Calculated properties

Crystal, Symmetry, Method, Result
Zn(NH₃)CO₃, Pna2₁, r²SCAN+rVV10, linear strain along a (%) per 1% increase in volume 0.35; per cent change in b-axis length for a unit-cell volume change of 1 per cent -0.07; axial strain εc (%) at a volume strain of 1% 0.73
AgMnInTe3, Cm, r²SCAN+rVV10, linear strain along a (%) per 1% increase in volume 0.34; per cent change in b-axis length for a unit-cell volume change of 1 per cent 0.34; axial strain εc (%) at a volume strain of 1% 0.33
intermetallic LaPdIn, P6̄2m, r2SCAN, linear strain along a (%) per 1% increase in volume 0.37; axial strain εc (%) at a volume strain of 1% 0.26
Sr2ZnSi2O7, P-421m, r2SCAN, linear strain along a (%) per 1% increase in volume 0.30; axial strain εc (%) at a volume strain of 1% 0.39
yttrium telluride YTe₃, Cmcm, r²SCAN+rVV10, linear strain along a (%) per 1% increase in volume 0.23; per cent change in b-axis length for a unit-cell volume change of 1 per cent 0.61; axial strain εc (%) at a volume strain of 1% 0.15
titanium indium oxide Ti₃InO, Cmcm, r2SCAN, linear strain along a (%) per 1% increase in volume 0.30; per cent change in b-axis length for a unit-cell volume change of 1 per cent 0.38; axial strain εc (%) at a volume strain of 1% 0.32
MnSc2Se2S2, Cm, r2SCAN, linear strain along a (%) per 1% increase in volume 0.44; per cent change in b-axis length for a unit-cell volume change of 1 per cent 0.31; axial strain εc (%) at a volume strain of 1% 0.30
CaMgSn, Pnma, r2SCAN, linear strain along a (%) per 1% increase in volume 0.36; per cent change in b-axis length for a unit-cell volume change of 1 per cent 0.28; axial strain εc (%) at a volume strain of 1% 0.36
titanium vanadium oxide Ti₂VO₆, Pnnm, r²SCAN+U, linear strain along a (%) per 1% increase in volume 0.62; per cent change in b-axis length for a unit-cell volume change of 1 per cent 0.21; axial strain εc (%) at a volume strain of 1% 0.17
ZnNi3O7, R-3, r²SCAN+U, linear strain along a (%) per 1% increase in volume 0.13; axial strain εc (%) at a volume strain of 1% 0.74
hafnium aluminum carbide Hf₅Al₂C₃, R3̄m, r2SCAN, linear strain along a (%) per 1% increase in volume 0.31; axial strain εc (%) at a volume strain of 1% 0.38
intermetallic ThPdIn, P6̄2m, r2SCAN, linear strain along a (%) per 1% increase in volume 0.43; axial strain εc (%) at a volume strain of 1% 0.14
silver zinc gallium sulfide AgZn₂GaS₄, I4̄2m, r2SCAN, linear strain along a (%) per 1% increase in volume 0.32; axial strain εc (%) at a volume strain of 1% 0.35
PrNi₂B₂C, I4/mmm, r2SCAN, linear strain along a (%) per 1% increase in volume 0.30; axial strain εc (%) at a volume strain of 1% 0.40
CaCu5-type SrCu₅, -, r2SCAN, linear strain along a (%) per 1% increase in volume 0.40; axial strain εc (%) at a volume strain of 1% 0.20
In5Bi3, I4/mcm, r²SCAN+rVV10, linear strain along a (%) per 1% increase in volume 0.27; axial strain εc (%) at a volume strain of 1% 0.45